Simulation summary

When Sn on Ga's site with added H near the interface of amorphous Al2O3 on amorphous InGaZnO4 (0.6 Å into the amorphous InGaZnO4 from interface 1) is calculated with TASK (remark: one site in one model; the glass itself may hold the carrier; includes a wider rearrangement of the stack; the same calculation in HSE06 missed its lab check), the defect level (+2/0) above EV of a-InGaZnO4 is 1.83 eV.

We ran r²SCAN on N_O near the interface of an a-SiO2 layer on a-InGaZnO4 (model #2) (distance from interface 1 into the amorphous InGaZnO4: 3.5 Å) (remark: one site in one model; a metastable level in HSE06; the same calculation in HSE06 missed its lab check) and found that its defect level (+1/0) above EV of a-InGaZnO4 is 0.42 eV and its defect level (0/-1) above EV of a-InGaZnO4 is 0.26 eV.

When hydrogen interstitial near the heterointerface of an amorphous HfO2 film on amorphous InGaZnO4 (1.0 Å from interface 2 in a-InGaZnO4, bonded to 1 O for q = +1 and to 1 Hf + 2 Zn for q = -1) is calculated with r²SCAN (remark: one site in one model; one charge is only metastable; the same calculation in HSE06 missed its lab check), the defect level (+1/-1) above EV of a-InGaZnO4 is 3.15 eV.